DFT results

Formula; Space group; Theory; Result
YPt2In; P63/mmc; DFT (r2SCAN); "lowest principal value of ρe-ph at 300 K from the r2SCAN functional 20.54 μΩ·cm; resistivity anisotropy ρ_max/ρ_min (r2SCAN) 1.40; phonon-limited resistivity at 77 K from the Ziman formula (r2SCAN) 4.53 μΩ·cm; phonon-limited temperature coefficient of resistivity α (r2SCAN, 300 K) 0.347 % per K; Drude relaxation time at 300 K (r2SCAN) 9.4 fs; intraband plasma energy at the r2SCAN level 4.80 eV"
Er3Ni3Cu; Cmcm; DFT (r2SCAN); lowest principal value of ρe-ph at 300 K from the r2SCAN functional 23.44 μΩ·cm